Computed values

C7H7LaN2O8 [P-1], holes by r2SCAN+SOC (remark: The holes are so heavy that they may hop rather than move in bands, which the calculation assumes) -> Seebeck coefficient S at T = 300 K and doping concentration 1e+18 cm⁻³ 716 μV K⁻¹, Seebeck coefficient S at T = 300 K and doping concentration 1e+19 cm⁻³ 517 μV K⁻¹, Seebeck coefficient S at T = 300 K and doping concentration 1e+20 cm⁻³ 318 μV K⁻¹, Seebeck coefficient S at T = 300 K and doping concentration 1e+21 cm⁻³ 112 μV K⁻¹